bare copper(111), reaction [CH2S]H* + RuO4 → [CH2S]ORuO2(OH)* at a full inhibitor layer of methanethiol (bound by MeSH → CH3S* + ½ H2; 6.1 per nm²), 1.48 nm² supercell / optB88-vdW//r²SCAN+rVV10 (remark: not checked against measurements; the adsorbed precursor is ionized, so this holds only at about one per cell) / Ea from the adsorbed state 1.09 eV
AlN (amorphous), reaction Al-N + NH3 → Al-NH2 + H-N of one molecule with one Al-N bond, one scissile bond of 2.06 Å picked for a low-energy TS, attacked Al centre bearing 5 N, departing N bearing 4 Al at 99°, 116° and 137° to the scissile bond / PBE0-D3(BJ) on r²SCAN+rVV10 geometries (remark: barely checked against measurements; a learned potential made the glass; other bonds change too; probably about 0.2 eV too low, to judge by coupled cluster on molecules; the search is unsure in glasses with a metal; includes the molecule's move from another atom, where it may react more easily; next to no barrier is left with zero-point energy) / reaction barrier measured from the molecule's most stable state beside the bond 0.06 eV